Simulation summary

## Nb2W3Co4 in P-3m1
PBEsol+SOC results
mean density of states in a window of roughly ±0.2 eV centred on EF: 1.111 states/eV per atom
largest local magnetic moment (spin contribution): 1.495 Bohr magnetons
magnitude of the largest atomic orbital magnetic moment: 0.119 Bohr magnetons

## ZrTi2Se6 in R-3, rhombohedral
r²SCAN+D3(BJ)-ATM results
mean density of states in a window of roughly ±0.2 eV centred on EF: 0.113 states/eV per atom

## ZrMoSi2 in P21/m, monoclinic
DFT-r2SCAN results
mean density of states in a window of roughly ±0.2 eV centred on EF: 0.405 states/eV per atom

## CoNi3Pd2 in P3m1, trigonal, lattice fixed to that of CoNi3Cu2
DFT-HSE06 results
mean density of states in a window of roughly ±0.2 eV centred on EF: 0.475 states/eV per atom
spin polarisation near the Fermi level: -43.21 %
largest local magnetic moment (spin contribution): 2.006 Bohr magnetons